Simulation summary

Calculations on the (110) surface of Fe3Co2Ni (P4/mmm) (8.0 Å film) with EAM (force field) yield a surface energy of 1.69 J/m2.
Calculations on GaAlScLaO₆ (R3, rhombohedral) with AM05 (remark: doubtful) yield an electron effective mass of 3.32 m_e.
Calculations on GaInPAs (R3m, rhombohedral) with PW91 yield a volume of 25.6 Å³/atom.
Calculations on ordered Ge₀.₇₅Si₀.₂₅O₂ (P2/m, monoclinic) with optB88-vdW (remark: doubtful: it includes the strain energy of another functional's geometry) yield a formation energy of -1.90 eV/atom.
Calculations on a dititanium nitride(112̄0) slab (R3̄m, rhombohedral) (t_film = 4.5 Å) with DFT (PBEsol) yield a mean distance to the nearest neighbour of 1.957 Å, a distance between the film's outermost nuclei of 2.907 Å and a shortest distance between two atoms of 1.918 Å.
Calculations on a KO₃Cl phase II(112̄0) slab (t_film = 8.6 Å) with r2SCAN+D3(BJ) yield an ionization potential of 6.72 eV.
With DFT (PBEsol), we obtain for the (11-20) surface of MgZnO2 (R3m) (9.8 Å film) an electron affinity of 3.41 eV.
Calculations on a ZnCd₂S₂Se(010) slab (Imm2, orthorhombic) (t_film = 6.2 Å) with PW91 yield an ionization potential of 5.73 eV.
With PET-OMAD-S (machine-learned potential), we obtain for the (100) surface of WGeSi (I4mm) (8.2 Å film) a surface energy of 2.43 J/m2.
Calculations on Ti₂ZnMgO₆ (R3, rhombohedral) with DFT (r2SCAN) yield a calculated band gap of 3.66 eV.
With DFT (r2SCAN), we obtain for a two-dimensional (2D) nanosheet of MoTaTeSe₃ an energy of mixing from TaMoTe4 and TaMoSe4 as such sheets of -5.701 meV/atom.
With DFT (PBE), we obtain for a (111)-cut slab of gold (ca. 12 Å thick, outermost gold exchanged for platinum) a density of states within about 0.2 eV of the Fermi level of 0.502 states/eV per atom.